Calculated properties

- intermetallic RuPtNi2Al2 (#99), (110)-oriented surface, 5.9 Å thick: r²SCAN mean nearest-neighbor separation 2.448 Å, slab thickness between the outermost nuclei 4.301 Å, min. internuclear distance 2.323 Å
- intermetallic Pd2AuCuSn4, (10-10)-oriented film, around 11 angstroms thick, outermost tin swapped out for indium: HSE06 (remark: doubtful) N(E) within ~0.2 eV of E_F 0.316 states/eV per atom
- NiC2N2S2 (C2/m), neutral N-on-S antisite, 42-atom cell, from the pure elements: PET-OMat-S (machine-learned potential) (remark: doubtful: it includes the strain energy of another functional's geometry) defect formation energy 1.25 eV
- intermetallic Pt8Ni (#139), (001)-oriented surface, 3.9 Å thick: HSE06 calculated band-gap energy 0.00 eV
- calcium hafnium niobium nitride Ca4HfNb3N8 (#166), O on the N site (ON) (next to 3 Ca and 3 Nb), 6.25% O substitution: HSE06 N(E) within ~0.4 eV of E_F 0.248 states/eV per atom
- silicon(IV) oxide (#36), H on the O site (HO) (site 2 of 5), substitution level 1/16: vdW-DF-C09 (remark: doubtful: it includes the strain energy of another functional's geometry) substitution energy E_sub 6.46 eV
- Sr2GeSe4 (Ama2), P substituting for Se (3-fold site), 1 in 16: r²SCAN net spin magnetisation per cell 1 Bohr magnetons, largest local spin magnetic moment μ_spin 0.420 Bohr magnetons
- GaKPo2 (#140), (101)-oriented surface, 8.2 Å thick: MS1 (remark: doubtful: it includes the strain energy of another functional's geometry) E_surf 0.25 J/m2
- ClCsO2 (#63), (100)-oriented surface, 16.2 Å thick: SOGGA ionisation energy 4.57 eV
- ordered ScTiCu4In0.5Ga1.5 (#139): PBEsol ρ_calc 7.206 g/cm^3, mean nearest-neighbor separation 2.630 Å, unit cell dimension a 6.296 Å, unit-cell parameter c 11.84 Å, mean nearest-neighbour (NN) distance of indium for a coordination number of 14 2.883 Å, mean nearest-neighbour (NN) distance of gallium for a coordination number of 14 2.835 Å
- intermetallic V3Cr5 (#123), (110)-oriented surface, 4.0 Å thick: LDA (remark: doubtful: it includes the strain energy of another functional's geometry) E_surf 3.58 J/m2
- intermetallic BaCaLa (#129), neutral La vacancy (VLa), 24-atom supercell: r2SCAN+SOC N(E) within ~0.4 eV of E_F 1.390 states/eV per atom